Computed values

- gaseous Zr(vinyl)Cl3, name: trichloro(vinyl)zirconium: ωB97X-D3(BJ) largest ∠Cl–Zr–Cl 112 degrees